Sc₃Ga (space group I4/mmm, No. 139); SevenNet-0 (machine-learned potential) (remark: doubtful: it relaxed to a cell whose proportions differ from the given one's by over 8%); ΔE (vs. P63/mmc phase): 21.59 meV/atom
rutile TiO₂ (space group P4₂/mnm, No. 136); AM05; ΔE (vs. P63/mmc phase): -22.89 meV/atom
Mg₂ZnAl (space group Amm2, No. 38); r2SCAN+D4 (remark: doubtful: it includes the strain energy of another functional's geometry); ΔE (vs. P63/mmc phase): -68.64 meV/atom
Cu₂Ag (space group I4/mmm, No. 139); RPA@r2SCAN; ΔE (vs. P63/mmc phase): -65.71 meV/atom
rock salt HfN; RPA@r2SCAN; ΔE (vs. P63/mmc phase): -23.93 meV/atom
alpha-N (space group Pa-3); OFR2 (remark: doubtful: it includes the strain energy of another functional's geometry); ΔE (vs. P63/mmc phase): -8.16 meV/atom
CaHgGe (space group P6₃mc, No. 186); LDA (VWN) (remark: doubtful: it includes the strain energy of another functional's geometry); ΔE (vs. P63/mmc phase): -60.66 meV/atom
InSe (space group P63/mmc), started as wurtzite; r2SCAN+SOC (remark: doubtful: it includes the strain energy of another functional's geometry); ΔE (vs. P63/mmc phase): 232.9 meV/atom